DFT results

- V₂FeTeSe₅ (Cm): vdW-DF2 (remark: doubtful: it includes the strain energy of another functional's geometry) formation energy from the elements -0.32 eV/atom
- Cu₃Au₂ (C2/m): DFT (PBEsol) formation energy from the elements -0.04 eV/atom
- SnSc₄SbTe₂ (P2/m): DFT-LDA (remark: doubtful: it includes the strain energy of another functional's geometry) formation energy from the elements -1.07 eV/atom
- CCrMo (P3m1): PET-OMat-S (machine-learned potential) formation energy from the elements -0.08 eV/atom